Simulation summary

amorphous In-Ga-Zn-O (In:Ga:Zn = 1:3:6), Zn atom (bonded to 4 O; 3.09 Å from the defect) at interstitial H (charge +1; as a hydroxyl; nearest metals Zn at 2.4 Å, Zn at 2.4 Å, Zn at 2.5 Å, In at 2.8 Å and Ga at 2.8 Å) by r2SCAN (remark: not checked against measurements; a learned potential made the glass; includes a lasting rearrangement of the glass; without the cell's charged background, about 0.2 eV higher per unit of positive charge; with the core hole its sign may differ) => initial-state ΔBE(Zn 1s) vs. the Zn mean in the defect-free film 0.27 eV, Zn 1s binding energy shift in the initial-state approximation, relative to the same atom without the defect 0.14 eV
amorphous In-Ga-Zn-O (In:Ga:Zn = 1:4:1), Zn atom (bonded to 4 O; 2.94 Å from the defect) at an O vacancy holding two H (charge 0; as two H on metals; the missing O was bonded to 1 In, 1 Ga and 1 Zn; nearest metals Zn at 2.1 Å, Ga at 2.2 Å, In at 2.6 Å, Ga at 2.8 Å and Zn at 3.1 Å) by r2SCAN (remark: not checked against measurements; a learned potential made the glass; with the core hole its sign may differ) => initial-state ΔBE(Zn 1s) vs. the Zn mean in the defect-free film 0.19 eV, Zn 1s binding energy shift in the initial-state approximation, relative to the same atom without the defect 0.17 eV